{"formula": "Ba2VO4(110) surface", "sg": "P2_1/c, No. 14", "xc": "r2SCAN+U+rVV10", "surface energy [J/m²]": 0.9}
{"formula": "Mg2Zn3SeS4", "sg": "Cm", "case": "(312) surface", "xc": "r2SCAN meta-GGA", "surface energy [J/m²]": 0.6}